Crystal & Symmetry & Case & Theory & Remark & Result \\
\hline
ordered Sn0.5Ge0.25Si0.25 & P-3m1, no. 164 & (10-10) surface plane, 11.0 Å slab, dangling bonds saturated with H & HSE & - & density of states within about 0.2 eV of the Fermi level 0.035 states/eV per atom \\
In2Ag3Au8 & Cmmm, no. 65 & - & HSE & doubtful: it includes the strain energy of another functional's geometry & formation energy -0.03 eV per atom \\
Sn5Ag & Cmmm, no. 65 & (100) surface plane, 10.0 Å thin film & r²SCAN & - & surface energy 0.22 J/m² \\
stannite SnFeCu2S4 & - & Cd_Cu center, sublattice concentration 1/8 & r²SCAN & not the ground state & lattice constant a 5.487 Å; lattice constant c 10.75 Å; mean distance from the doped site to its 4 nearest neighbours 2.514 Å; change in volume per atom 2.722 % \\
CuCo2Ti2 & P4/mbm, no. 127 & (100) surface plane, 6.7 Å thin film & r2SCAN+rVV10 & - & density of states within about 0.2 eV of the Fermi level 1.001 states/eV per atom \\
Pb3Sn3SeTe5 & P2/m & Al substituting for Pb (next to 6 Te), 1 in 6 & DFT-LDA & - & substitution energy 0.45 eV \\
RuMnNbTi & F-43m, no. 216 & (110) surface plane, 4.3 Å thin film & r²SCAN & doubtful & surface energy 2.25 J/m² \\
ZnBeGe2N4 & I-4, no. 82 & Sn_Ge center (site 2 of 2), sublattice concentration 1/10 & MS-B86bl & - & theoretical widest gap near the Fermi level 2.326 eV; theoretical gap between filled and empty levels 2.326 eV \\
In2CdO4 & I41/amd, no. 141 & Na_Cd center, sublattice concentration 1/4 & OFR2 & doubtful: it includes the strain energy of another functional's geometry & substitution energy 1.09 eV \\
VBaKF6 & P3m1, no. 156 & Vac_F× center (site 1 of 2), 27 atoms/cell & GGA-PBEsol & - & net spin moment of the cell 7 μB; largest spin moment on one atom 1.843 μB \\
Ti5W & Cmmm & - & WC & - & density of states within about 0.4 eV of the Fermi level 1.480 states/eV per atom \\
IrZrP & P31m, no. 157 & Fe_Ir center, sublattice concentration 1/9 & HSEsol & - & density of states within about 0.4 eV of the Fermi level 0.335 states/eV per atom; spin polarisation near the Fermi level 1.94 %; net spin moment of the cell 3.619 μB; largest spin moment on one atom 2.720 μB \\
Hg2Zn2MgS3Se2 & C2, no. 5 & - & HSE & - & formation energy -0.74 eV per atom \\
Ga2ScLa & Fm-3m, no. 225 & - & r²SCAN & - & lattice constant a 7.147 Å; density 5.883 g/cm³; mean distance to the nearest neighbour 3.095 Å; shortest distance between two atoms 3.095 Å \\
SnAuCu & F-43m, no. 216 & - & PET-MAD-S 1.6 (machine-learned potential) & - & bulk modulus 93 GPa \\
Ta2O5 & Cmmm & Mo substituting for Ta, 8.33% Mo & HSE & - & theoretical gap between filled and empty levels 1.990 eV; net spin moment of the cell 1 μB; largest spin moment on one atom 0.873 μB \\
NiSn6Bi & C2/m & (110) surface, 3.4 Å film & GGA-PBEsol & doubtful & work function 4.51 eV \\
La2NiN2 & I4/mmm & - & rev-vdW-DF2+U & doubtful: the average over energy may be far from the value at the Fermi level itself, and can even change the other way & density of states within about 0.4 eV of the Fermi level 0.249 states/eV per atom \\
Ti6NbVCo8 & I4/mmm & - & PET-OMat-S (machine-learned potential) & - & formation energy -0.31 eV per atom \\
Pd5MnS & P4/mmm, no. 123 & Mg_Mn center, sublattice concentration 1/4 & PBEsol+DMFT & - & largest lasting moment of a d shell in the paramagnet 4.305 μB; largest instantaneous moment of a d shell 4.362 μB \\
Li9Sb2As & Immm, no. 71 & - & GGA-PBEsol & doubtful & mean electronic relative permittivity 9.609; long-wavelength refractive index (mean over directions) 3.100 \\
Ni2RuW & I-4m2, no. 119 & (100) surface plane, 5.5 Å thin film & r2SCAN+rVV10 & - & theoretical band gap 0.00 eV \\
MnTiSb & Pnma, no. 62 & - & r²SCAN & doubtful & lattice constant a 6.856 Å; lattice constant b 3.988 Å; lattice constant c 8.051 Å; density 6.777 g/cm³; mean distance to the nearest neighbour 2.729 Å; shortest distance between two atoms 2.665 Å \\
Ta5TiC3 & R3, no. 146 & Nb_Ta center (site 2 of 3), sublattice concentration 1/20 & HSE & - & density of states within about 0.4 eV of the Fermi level 0.304 states/eV per atom \\